DFT results

crystal & symmetry & case & method & remark & spin density integrated over the atom's Voronoi cell [electrons] \\
\hline
o-hafnium oxide & Pca2$_{1}$, #29 & Al substitutional on Hf next to a N substitutional on O, charge -1, spin 1/2, on the O site with 3 Hf at a mean 2.10 Å, about C1 symmetry, nucleus: O with 1 Al at 1.99 Å and 2 Hf at 2.01 to 2.12 Å, 2.63 Å from the atom with the most spin & r²SCAN on HSE06 geometries & the electron may be partly the host's own & 0.026 \\